Task: estimate the r2SCAN result for rhombohedral ordered Si2.5Ge1.5C (R3m) (at 2 GPa).
Answer: V/N 16 Å^3/atom

Task: estimate the r2SCAN result for orthorhombic CdPb3Te4 (Cmmm).
Answer: V/N 33 Å^3/atom